Simulation summary

According to r²SCAN, tetragonal AlRuO3 [No. 139] has a maximum on-site magnetic moment of 1.12 Bohr magnetons, a spontaneous magnetization of 0.00 T and a FM stabilisation energy against the most favourable competing order of -18 meV per magnetic atom.
At the r²SCAN+rVV10 level, monoclinic Mn2Sc2Se5 [No. 8] shows a maximum on-site magnetic moment of 4.38 Bohr magnetons, a spontaneous magnetization of 0.07 T and a FM stabilisation energy against the most favourable competing order of -72 meV per magnetic atom.
At the r²SCAN level, tetragonal Fe4In4Th8As3PO20 [No. 99] shows a maximum on-site magnetic moment of 2.86 Bohr magnetons, a spontaneous magnetization of 0.00 T, a modulus of the electron spin polarization P(EF) of 0.00 % and a FM stabilisation energy against the most favourable competing order of -111 meV per magnetic atom.
At the r²SCAN level, trigonal NbWCo2 [No. 147] shows a maximum on-site magnetic moment of 1.99 Bohr magnetons, a spontaneous magnetization of 0.76 T, a modulus of the electron spin polarization P(EF) of 22 % and a FM stabilisation energy against the most favourable competing order of 28 meV per magnetic atom.
At the r²SCAN level, monoclinic Cr7Ge [No. 12] shows a maximum on-site magnetic moment of 2.71 Bohr magnetons, a spontaneous magnetization of 0.00 T and a modulus of the electron spin polarization P(EF) of 0.00 %.
At the r²SCAN level, orthorhombic Ca2Mn2N3H [No. 63] shows a maximum on-site magnetic moment of 3.45 Bohr magnetons, a spontaneous magnetization of 0.00 T and a FM stabilisation energy against the most favourable competing order of -555 meV per magnetic atom.
According to r²SCAN, orthorhombic GeRuO3 [No. 36] has a maximum on-site magnetic moment of 0.98 Bohr magnetons, a spontaneous magnetization of 0.00 T and a modulus of the electron spin polarization P(EF) of 0.00 %.
According to r²SCAN, La2Fe3Sn5 [P2] (remark: the magnetic order is undecided) has a maximum on-site magnetic moment of 2.87 Bohr magnetons, a spontaneous magnetization of 0.39 T, a modulus of the electron spin polarization P(EF) of 17 % and a FM stabilisation energy against the most favourable competing order of 0.0 meV per magnetic atom.
According to r²SCAN, Mn23B6 [Fm-3m] (remark: the magnetic order is undecided) has a maximum on-site magnetic moment of 3.58 Bohr magnetons, a spontaneous magnetization of 0.24 T and a modulus of the electron spin polarization P(EF) of 35 %.
According to r²SCAN, monoclinic SrCuS2O6 [No. 11] has a maximum on-site magnetic moment of 0.44 Bohr magnetons, a spontaneous magnetization of 0.00 T and a FM stabilisation energy against the most favourable competing order of -42.1 meV per magnetic atom.
According to r²SCAN+U, NiScRhO5 [P21/c] has a maximum on-site magnetic moment of 1.46 Bohr magnetons, a spontaneous magnetization of 0.00 T, a modulus of the electron spin polarization P(EF) of 92 % and a FM stabilisation energy against the most favourable competing order of -29 meV per magnetic atom.
According to r²SCAN, monoclinic FeHf2ZrN5 [No. 12] has a maximum on-site magnetic moment of 3.24 Bohr magnetons, a spontaneous magnetization of 0.00 T, a modulus of the electron spin polarization P(EF) of 0.00 % and a FM stabilisation energy against the most favourable competing order of -477 meV per magnetic atom.
At the r²SCAN+U level, monoclinic CuMgNiO3 [No. 8] shows a maximum on-site magnetic moment of 1.65 Bohr magnetons, a spontaneous magnetization of 0.21 T and a FM stabilisation energy against the most favourable competing order of -54 meV per magnetic atom.
At the r²SCAN+rVV10 level, tetragonal NiGaSbS4 [No. 111] shows a maximum on-site magnetic moment of 0.76 Bohr magnetons, a spontaneous magnetization of 0.00 T, a modulus of the electron spin polarization P(EF) of 0.00 % and a FM stabilisation energy against the most favourable competing order of -28 meV per magnetic atom.
At the r²SCAN level, tetragonal MnNb2MoN2 [No. 99] shows a maximum on-site magnetic moment of 2.00 Bohr magnetons, a spontaneous magnetization of 0.00 T, a modulus of the electron spin polarization P(EF) of 0.00 % and a FM stabilisation energy against the most favourable competing order of -13.9 meV per magnetic atom.
According to r²SCAN+U+rVV10, monoclinic BiNi3O6 [No. 7] (remark: the magnetic order is undecided) has a maximum on-site magnetic moment of 1.66 Bohr magnetons, a spontaneous magnetization of 0.00 T and a FM stabilisation energy against the most favourable competing order of -9 meV per magnetic atom.
According to r²SCAN+rVV10, monoclinic LuMgTiH7 [No. 14] (remark: the magnetic order is undecided) has a maximum on-site magnetic moment of 0.64 Bohr magnetons, a spontaneous magnetization of 0.00 T, a modulus of the electron spin polarization P(EF) of 0.00 % and a FM stabilisation energy against the most favourable competing order of -35 meV per magnetic atom.
At the r²SCAN level, MgVCrCuZnSn [P4/mmm] shows a maximum on-site magnetic moment of 2.28 Bohr magnetons, a spontaneous magnetization of 0.00 T and a modulus of the electron spin polarization P(EF) of 0.00 %.
According to r²SCAN, tetragonal Tb2FeGa8 [No. 123] (remark: 4f moments left out) has a maximum on-site magnetic moment of 2.06 Bohr magnetons, a spontaneous magnetization of 0.00 T, a modulus of the electron spin polarization P(EF) of 0.00 % and a FM stabilisation energy against the most favourable competing order of -171 meV per magnetic atom.
According to r²SCAN+U, monoclinic Al2Ti3O5 [No. 12] has a maximum on-site magnetic moment of 0.78 Bohr magnetons, a spontaneous magnetization of 0.00 T, a modulus of the electron spin polarization P(EF) of 0.00 % and a FM stabilisation energy against the most favourable competing order of -19 meV per magnetic atom.
At the r²SCAN+rVV10 level, monoclinic Y4FeAs4O [No. 7] shows a maximum on-site magnetic moment of 3.12 Bohr magnetons, a spontaneous magnetization of 0.00 T, a modulus of the electron spin polarization P(EF) of 0.00 % and a FM stabilisation energy against the most favourable competing order of -135 meV per magnetic atom.
According to r²SCAN, tetragonal BeFeN2 [No. 122] has a maximum on-site magnetic moment of 2.49 Bohr magnetons, a spontaneous magnetization of 0.00 T, a modulus of the electron spin polarization P(EF) of 0.00 % and a FM stabilisation energy against the most favourable competing order of -183 meV per magnetic atom.
According to r²SCAN+U+rVV10, monoclinic Cu3Cr2F17 [No. 12] has a maximum on-site magnetic moment of 1.55 Bohr magnetons, a spontaneous magnetization of 0.00 T and a FM stabilisation energy against the most favourable competing order of -99 meV per magnetic atom.
At the r²SCANh level, monoclinic KNi2O4 [No. 11] shows a maximum on-site magnetic moment of 0.87 Bohr magnetons, a spontaneous magnetization of 0.14 T and a FM stabilisation energy against the most favourable competing order of 0.0 meV per magnetic atom.
At the r²SCAN+U level, triclinic Ni2HfO4 [No. 1] shows a maximum on-site magnetic moment of 1.68 Bohr magnetons, a spontaneous magnetization of 0.21 T and a FM stabilisation energy against the most favourable competing order of -39 meV per magnetic atom.
At the r²SCAN level, orthorhombic AlCr2TiN4 [No. 74] shows a maximum on-site magnetic moment of 2.30 Bohr magnetons, a spontaneous magnetization of 0.33 T, a modulus of the electron spin polarization P(EF) of 86 % and a FM stabilisation energy against the most favourable competing order of -28 meV per magnetic atom.
At the r²SCAN level, cubic Mn2Pd3S6 [No. 229] shows a maximum on-site magnetic moment of 3.83 Bohr magnetons, a spontaneous magnetization of 0.40 T, a modulus of the electron spin polarization P(EF) of 97 % and a FM stabilisation energy against the most favourable competing order of 127.3 meV per magnetic atom.
According to r²SCAN, cubic ScFeRh2 [No. 225] has a maximum on-site magnetic moment of 3.53 Bohr magnetons, a spontaneous magnetization of 0.90 T, a modulus of the electron spin polarization P(EF) of 57 % and a FM stabilisation energy against the most favourable competing order of 123 meV per magnetic atom.
At the HSE level, RuO2F [C2/c] shows a maximum on-site magnetic moment of 1.19 Bohr magnetons and a spontaneous magnetization of 0.00 T.
At the r²SCAN+rVV10 level, Ni2ZrS4 [P2/m] shows a maximum on-site magnetic moment of 1.27 Bohr magnetons, a spontaneous magnetization of 0.00 T and a FM stabilisation energy against the most favourable competing order of -183 meV per magnetic atom.
According to r²SCAN+U, Co3Fe7SbO16 [P63mc] has a maximum on-site magnetic moment of 3.99 Bohr magnetons, a spontaneous magnetization of 1.02 T and a FM stabilisation energy against the most favourable competing order of -71 meV per magnetic atom.
According to r²SCAN+rVV10, tetragonal TiTaBi2 [No. 100] has a maximum on-site magnetic moment of 1.20 Bohr magnetons, a spontaneous magnetization of 0.00 T and a modulus of the electron spin polarization P(EF) of 6 %.